{"formula": "C14H12N2Te4", "sg": "P-1", "case": "at 2 GPa", "xc": "HSE06+D3(BJ)", "N(E) within ~0.4 eV of E_F [states/eV per atom]": 0.064}
{"formula": "MoHf11", "sg": "Immm, no. 71", "xc": "r²SCAN+SOC", "N(E) within ~0.4 eV of E_F [states/eV per atom]": 1.081}
{"formula": "SnAuSb", "sg": "F-43m, no. 216", "xc": "LDA", "remark": "doubtful", "N(E) within ~0.4 eV of E_F [states/eV per atom]": 0.316}
{"formula": "Au8InSn2", "sg": "C2/m", "case": "-2.25% biaxial strain in the (001) plane", "xc": "mBEEF", "N(E) within ~0.4 eV of E_F [states/eV per atom]": 0.330}
{"formula": "AuPt3Zr2Hf2", "sg": "P1, no. 1", "xc": "PBEsol", "N(E) within ~0.4 eV of E_F [states/eV per atom]": 0.822, "configurational energy (I4mm ordering taken as zero) [meV per atom]": -8.340}
{"formula": "HfZrCo4", "sg": "P-3m1", "xc": "HSE06", "remark": "doubtful: the cell isn't fully relaxed", "N(E) within ~0.4 eV of E_F [states/eV per atom]": 0.552, "degree of spin polarisation around E_F [%]": -6.61, "largest single-site spin moment (m_max) [μ_B]": 2.074}
{"formula": "Ni3Pt4RuSi4", "sg": "Pm, no. 6", "xc": "PBEsol", "N(E) within ~0.4 eV of E_F [states/eV per atom]": 0.327}
{"formula": "Ta7NbAu4", "sg": "I4mm", "xc": "v2-sregTM", "N(E) within ~0.4 eV of E_F [states/eV per atom]": 0.694}